Q: What does PET-OMAD-S+D3(BJ) (machine-learned potential) give for CuPt-ordered GaAlAs₂ (R3m, #160)?
A: The volume per atom is 22 Å³/atom.